Calculated properties

r²SCAN+rVV10 run on Rb2SrB3CN2 [P1] finished: computed electronic band gap = 0.0 eV
HSE06 hybrid DFT run on NaMgScMoO6 [C2] finished: computed electronic band gap = 3.8 eV
r2SCAN meta-GGA run on KTlTiO3 [P21/m] finished: computed electronic band gap = 2.3 eV
HSE06 hybrid DFT run on hexagonal BaC6 [P63/mmc, no. 194] finished: computed electronic band gap = 0.0 eV; vs expt.: band gap = 0 eV (a metal, no gap)
r2SCAN meta-GGA run on Th2SiC [P63/mmc] finished: computed electronic band gap = 0.0 eV
GW (G0W0@r²SCAN) run on gamma-InSe [R3m, no. 160], start: r²SCAN finished: computed electronic band gap = 1.4 eV; vs expt.: band gap = 1.32 eV (rhombohedral, indirect)
HSE06 hybrid DFT run on NaMgSbO4 [I-42d] finished: computed electronic band gap = 4.0 eV
evGW0 run on tetragonal ordered NbPtIn0.75Ga0.25 [I-42m, no. 121] finished: computed electronic band gap = 0.9 eV